Computed values

A neutral Ta-on-W antisite (next to 3 Mo, 4 Ta and 1 W) in Ta3W4Mo2 [P-3m1] (36-atom cell) was studied in r²SCAN+rVV10+SOC, where its density of states within about 0.4 eV of the Fermi energy equals 0.525 states/eV per atom.

Ta7VC8 [P-1] was studied in r²SCAN+SOC, where its density of states within about 0.4 eV of the Fermi energy equals 0.341 states/eV per atom.

Neutral Au on the Pt site in Au$_6$PtMg [C2/m, No. 12] (32-atom cell) was studied in AM05, where its density of states within about 0.4 eV of the Fermi energy equals 0.318 states/eV per atom.

Within DFT (r2SCAN), Ti8Co3Ni [C2/m] is found to have a density of states within about 0.4 eV of the Fermi energy of 0.835 states/eV per atom, a degree of spin polarisation around E$_F$ of 4.51 %, a largest local magnetic moment (spin contribution) of 1.260 μB and a mixing energy relative to Ti$_2$Co and Ti$_2$Ni in the I4/mmm structure of 5.470 meV per atom.

V5CAs3 [P63/mcm] was studied in DFT (PBEsol), where its density of states within about 0.4 eV of the Fermi energy equals 0.860 states/eV per atom.

Within DFT (r2SCAN), Ni$_2$Pt$_3$Co$_4$Fe$_3$ [Pm, No. 6] is found to have a density of states within about 0.4 eV of the Fermi energy of 0.667 states/eV per atom, a degree of spin polarisation around E$_F$ of -61.96 % and a largest local magnetic moment (spin contribution) of 3.102 μB.

Within HSE12, Zn incorporated on the Sn sublattice (site 3 of 3) in BiSn$_5$Mg$_6$ [C2/m, No. 12] (1 in 10) is found to have a density of states within about 0.4 eV of the Fermi energy of 0.318 states/eV per atom.

Ni substituting for Cu in Cu2In2Sb [C2/m] (1 in 12) was studied in DFT (PBEsol), where its density of states within about 0.4 eV of the Fermi energy equals 0.388 states/eV per atom.